Simulation summary

With HSE06@PBE, we obtain for the (0001) surface of α-quartz SiO2 [P3221] (11.0 Å film) an ionization energy of 9.79 eV. In the lab, SiO2 (amorphous) shows an ionisation energy of 9.4 eV.

Calculations on the (010) surface of Sn2Ge4Se3Te3 [Cm] (12.5 Å film) with PBEsol yield an ionization energy of 4.58 eV.

With LDA, we obtain for the (010) surface plane of HZO [Pmmn] (7.2 Å slab) an ionization energy of 6.31 eV.

With PBE, we obtain for the (11-20) surface plane of Cd2AuAgSb2 [R3m] (4.7 Å slab) an ionization energy of 4.83 eV.

Calculations on the (110) surface plane of FeNaCs2F6 [Fm-3m] (9.2 Å slab) with PBEsol yield an ionization energy of 5.71 eV.

With LDA, we obtain for a 2D slab of BiSnSbTe4 [R3m] (2-layer slab) (remark: doubtful) an ionization energy of 4.96 eV.

With PBEsol, we obtain for the (010) surface plane of AlIn2P3 [Cc] (10.5 Å slab) an ionization energy of 5.34 eV.

With PBE, we obtain for the (010) surface of ZrTiS4 [P21/m] (5.5 Å film) an ionization energy of 6.19 eV.

Calculations on the (10-10) surface plane of hexagonal diamond (carbon) (H-capped slab of thickness 13.1 Å) with r2SCAN yield an ionization energy of 2.94 eV.

Calculations on the (11-20) surface plane of Al2MgN2 [R-3m] (4.5 Å slab) with LDA yield an ionization energy of 3.91 eV.

Calculations on the (010) surface of Li2AgBr3 [C2/m] (12.0 Å film) with PBE0@PBE yield an ionization energy of 7.39 eV.

With PBE0@PBE, we obtain for a 2D slab of Sb2SeTe2 [R3m] (3-layer slab) (remark: doubtful) an ionization energy of 4.47 eV.

With PBEsol, we obtain for the (11-20) surface plane of CuPt-type GaInP2 (8.0 Å slab) an ionization energy of 5.31 eV.

Calculations on the neutral V_N defect in a sheet of InB2N3 (24-atom host supercell) with HSE06@PBE (remark: doubtful) yield an ionization energy of 4.53 eV.

Calculations on the (100) surface plane of SnSi2Ge3 [I-4m2] (H-capped slab of thickness 6.1 Å) with PBEsol yield an ionization energy of 4.46 eV.

With PW91, we obtain for the (001) surface of AlNO4 [P21] (7.9 Å film) an ionization energy of 8.27 eV.

Calculations on the (100) surface plane of MgHg2S2Se [I-4m2] (8.4 Å slab) with revPBE+D3(BJ) yield an ionization energy of 5.63 eV.

With rVV10, we obtain for a 2D slab of Ge2Sb4SeTe7 [Cm] (layer count 1) (remark: doubtful) an ionization energy of 4.71 eV.

With PBE+rVV10L, we obtain for a sheet of As2Se3 [C2/m] (2 layers) an ionization energy of 5.21 eV.

Calculations on the (11-20) surface plane of NbTaLi2O6 [R-3] (5.2 Å slab) with HSE06@PBE yield an ionization energy of 8.10 eV.

With PBEsol, we obtain for the (010) surface plane of SnMg2S3 [Immm] (5.5 Å slab) an ionization energy of 4.89 eV.

Calculations on a 2D slab of Mo2NbTaO11 [R3m] (layer count 1) with PBE+D3(BJ) (remark: doubtful) yield an ionization energy of 8.74 eV.

Calculations on a sheet of WS2 with LDA yield an ionization energy of 5.95 eV.

With PBE+D3(BJ), we obtain for the (001) surface of rutile SnO2 [P42/mnm] (6.4 Å film) an ionization energy of 6.84 eV. As measured, SnO2 (P42/mnm) has an ionisation energy of 8.6 eV.